Simulation summary

compound & case & functional & remark & result \\
\hline
the aqueous cleavage of the Si-O bond of Si(NH2)2(OH)-OSiH3 (a cluster model of silicon oxynitride) by HF with HCl & 3 further explicit waters, etchant at 1 mol/L, its parts already together, associative path & ωB97M-V/SMD//B3LYP-D4 & this method missed its lab check & electronic energy ΔE of the third reaction intermediate (adduct) measured from the separated reactants -198.9 kJ/mol; electronic energy of the fourth transition state relative to the separated reactants (Si-O forms) -174.8 kJ/mol; ΔE$_{elec}$ of adduct IM4 relative to the isolated reactants -200.7 kJ/mol; fifth transition-state electronic energy relative to separated reactants (H-transfer step) -181.6 kJ/mol; electronic energy of INT5 (adduct) relative to the isolated reactants -181.1 kJ/mol; electronic energy of the sixth transition state relative to the separated reactants (H transfer) -173.2 kJ/mol \\
aqueous reaction of water with the SiO$_{2}$ model cluster Si(OSiH$_{3}$)$_{2}$F-OSiH$_{3}$ that breaks the Si–O bond & extra explicit H2O: 3, medium: pure water, mechanism: associative & ωB97M-V/SMD//B3LYP-D4 & this method missed its lab check & electronic energy ΔE of the third reaction intermediate (adduct) measured from the separated reactants -7.4 kJ/mol; ΔE$_{elec}$ of adduct IM4 relative to the isolated reactants -9.5 kJ/mol \\